Computed values

At the TPSS level, orthorhombic Ag$_2$In$_3$Sn in No. 42 (remark: doubtful: it includes the strain energy of another functional's geometry) shows an energy of mixing from AgIn2 and AgSn2 in the I4/mcm structure of -13.63 meV/atom.
According to r²SCAN-L, orthorhombic Ag$_2$InSn$_3$ in No. 42 (remark: doubtful) has an energy of mixing from AgIn2 and AgSn2 in the I4/mcm structure of -0.038 meV/atom.